First-principles data

With MACE-MPA-0 (machine-learned potential), we obtain for V₃W₃Mo (P1̄) a volume of 15.1 Å³ per atom.